[PBE+D3(BJ)] monoclinic Bi₃SbTe₆ (space group Cm, no. 8), biaxially strained by +2% in the (100) plane: energy relative to the unstrained cell = 5.129 meV/atom, mean in-plane stress, positive in tension = 1.219 GPa
[DFT-PBEsol] rhombohedral AgBiSeTe (space group R3m, no. 160): hole mass (harmonic mean over directions) = 0.247 m_e
[DFT-PBEsol] Ga3P2Sb (space group P3m1): shear modulus (Hill average) = 38.84 GPa, Young's modulus (Hill average) = 98.03 GPa, elastic constant C11 = 123.2 GPa, elastic constant C12 = 46.41 GPa, elastic constant C13 = 33.61 GPa, elastic constant C33 = 144.6 GPa
[DFT (LDA)] ferroelectric LiNbO₃, biaxially strained by -3% in the (0001) plane: lattice constant a = 4.920 Å, lattice constant c = 13.97 Å, density = 5.032 g/cm³, mean distance to the nearest neighbour = 1.887 Å, shortest distance from Li to its first shell of neighbours = 1.939 Å, longest distance from Li to its first shell of neighbours = 2.165 Å; vs measured: unstrained LiNbO3 (R3c): a = 5.148, c = 13.863 Å (hexagonal axes); unstrained LiNbO3 (trigonal 3m, R3c): density 4.64 g/cm³ (single crystal)
[MACE-MPA-0 (machine-learned potential)] orthorhombic NbSi₈Ti₄Zr₃ (space group Pmm2, no. 25) (remark: without LO-TO splitting): highest zone-center phonon frequency = 363 cm-1
[DFT-PBEsol] HfWO5 (space group I4mm), at 4 GPa: theoretical smallest direct gap = 1.545 eV
[PW91] RuSi2 (space group Fm-3m): theoretical band gap = 0.00 eV
[PBE+D3(BJ)] cubic S₃W (space group Pm-3m, no. 221): formation energy = -0.06 eV/atom